Computed values

## Ni4Pt4Fe2Mn (space group Immm, No. 71)
optPBE-vdW results
total magnetic moment per atom: 1.17 μB per atom

## CoFe2Mn2 (space group Fmmm, No. 69)
WC results
total magnetic moment per atom: 1.64 μB per atom

## AgTl2CrCl6 (space group C2/m), (010) surface, 13.8 Å film
GGA-PBEsol results
total magnetic moment per atom: 0.30 μB per atom

## CoAuNa2O4 (010) (space group Amm2, No. 38), 9.0 Å film
GGA-PBEsol results
remark: not the ground state
total magnetic moment per atom: 0.25 μB per atom

## Ir2Co5 (space group C2/m), (001) surface, 16.8 Å film
r²SCAN results
remark: doubtful: two programs disagree under PBEsol
total magnetic moment per atom: 1.70 μB per atom

## Fe3Ge (111) (space group Pm-3m, No. 221), 8.3 Å film
GGA-PBEsol results
total magnetic moment per atom: 1.66 μB per atom

## U2N2Te (space group I4/mmm), (101) surface, 7.3 Å film
GGA-PBEsol results
total magnetic moment per atom: 0.80 μB per atom

## V2TiC2, slab model of the (11-20) surface, about 7 Å thick (on the ordered crystal's own axes), with Cr for the outermost Ti
GGA-PBEsol results
total magnetic moment per atom: 0.14 μB per atom

## Al2GaMn (space group I4/mmm, No. 139)
r²SCAN results
total magnetic moment per atom: 0.60 μB per atom

## NiPd2Fe (space group P4/mmm)
r²SCAN results
total magnetic moment per atom: 1.20 μB per atom

## FeNi6 (space group R-3), (11-20) surface, 9.8 Å film
r2SCAN+rVV10 results
total magnetic moment per atom: 1.07 μB per atom

## AuTa, slab model of the (101) surface, about 12 Å thick ({111} on the underlying cubic axes), with V for the outermost Ta
GAM results
total magnetic moment per atom: 0.64 μB per atom

## Mn3Fe3Ni4 (space group P4/mmm), (110) surface, 3.5 Å film
HISS results
total magnetic moment per atom: 2.60 μB per atom

## CoIr2Ru (space group I4/mmm, No. 139)
r²SCAN results
total magnetic moment per atom: 0.50 μB per atom

## Sn4InAlMn6Zr (space group P-6m2, No. 187)
GGA-PBEsol results
total magnetic moment per atom: 0.97 μB per atom

## AlRuVTa (110) (space group F-43m, No. 216), 8.7 Å film
GGA-PBEsol results
total magnetic moment per atom: 0.49 μB per atom